Within DFT-r2SCAN, nickel metasilicate in R$\bar{3}$ (fixed NiGeO$_3$ cell) is found to have a net magnetization of 0.40 μB/atom.
Within DFT-r2SCAN, CuAl2SbSe2 in I-4m2 is found to have an E$_f$ of -0.52 eV per atom.
ZnAg$_2$SiSTe$_3$ in Cm was studied in PET-MAD-S 1.6 (machine-learned potential), where its Voigt–Reuss–Hill shear modulus equals 17.30 GPa, its aggregate Young's modulus Y (VRH) equals 46.36 GPa, its highest Gamma-point phonon wavenumber of the calculated cell equals 430.4 cm⁻¹, its ν$_{VRH}$ equals 0.340, its longitudinal acoustic velocity (polycrystalline average) equals 3.602 km s⁻¹ and its transverse elastic wave velocity in the polycrystal equals 1.775 km s⁻¹.
stannite-type ZnCu$_2$SiTe$_4$ (ε$_{biax}$ = +1.2% in the (100) plane) was studied in HISS+SOC, where its calculated minimum direct band gap equals 1.272 eV, its ΔE vs. the undeformed cell equals 1.792 meV per atom and its ⟨σ$_∥$⟩ (tension positive) equals 0.891 GPa. Experimentally, unstrained ZnCu2SiTe4 (tetragonal, I-42m) has a band gap of 1.47 eV.
Within r2SCAN-L, Heusler InPd$_2$Mg is found to have a volume per atom of 16.9 Å3/atom.
Within DFT-HSE06, TaK$_2$SCl$_5$ in I4mm (fixed Rb$_2$TaSCl$_5$ cell) is found to have a calculated minimum direct band gap of 3.367 eV.
Within DFT-r2SCAN, CdKP in P4/nmm (remark: doubtful) is found to have a directionally averaged hole effective mass (harmonic mean) of 0.569 m_e.
AlNb$_2$HfC$_4$ in Pmmm was studied in DFT-r2SCAN, where its room-temperature resistivity equals 30.8 micro-ohm cm.
Bi$_2$AuNi in P$\bar{3}$m1 was studied in DFT (LDA) (remark: doubtful: differences from other cells or methods may come from unequal k-meshes, smearings or other settings), where its lowest optical phonon frequency at Γ (imaginary shown as negative) equals 82.00 cm⁻¹.
Cu3Au-type PtMn$_3$ (+1.2% [110] uniaxial strain) was studied in DFT-r2SCAN, where its density of states within about 0.2 eV of the Fermi energy equals 0.535 states/eV per atom, its avg. Fermi velocity v$_F$ equals 4.376 10⁵ m/s, its DOS spin polarization near E$_F$ equals -43.55 %, its largest local magnetic moment (spin contribution) equals 4.062 μB, its ΔE vs. the undeformed cell equals -4.087 meV per atom and its tension-positive uniaxial stress equals -2.627 GPa. Experiment gives unstrained PtMn3 (Cu3Au type, Pm-3m) an ordered moment of 3 μB (for Mn, 77 K, atomically ordered).
Within r2SCAN+D3(BJ), As$_3$PTe$_6$ in Pm is found to have a lattice parameter a of 7.000 Å, a length of lattice vector b of 4.002 Å, a length of lattice vector c of 10.24 Å, a mass per unit volume of 6.045 g/cc, an average distance from each atom to its closest neighbor of 2.688 Å and a conventional-cell β of 102.0 °.
Zn$_2$PdY$_3$ in P$\bar{3}$m1 was studied in DFT-r2SCAN, where its phonon-limited in-plane resistivity ρ$_{ab}$ at 300 K equals 33.71 micro-ohm cm, its phonon-limited resistivity along the c axis at 300 K equals 38.10 micro-ohm cm, its electron-phonon coupling constant λ equals 0.426 and its electronic mean free path ℓ at 300 K equals 5.133 nm.
Within DFT-PBEsol, Zn$_3$Se$_2$Te in Imm2 (+3% biaxial strain parallel to (001), zero out-of-plane strain) (remark: without LO-TO splitting) is found to have a maximum zone-center phonon frequency (no LO-TO splitting) of 196 cm⁻¹.
Al$_3$InN$_3$As in P3m1 was studied in DFT-PBEsol, where its lowest optical phonon frequency at Γ (imaginary shown as negative) equals 72.09 cm⁻¹.
Rb$_2$SCl$_6$ in Fm$\bar{3}$m (-0.5% [111] uniaxial strain) was studied in PET-OMat-S (machine-learned potential), where its ΔE vs. the undeformed cell equals 0.051 meV per atom and its tension-positive uniaxial stress equals -0.108 GPa.
Within r2SCAN+D3(BJ), SbSeS in Cm is found to have an E$_f$ of -0.27 eV per atom.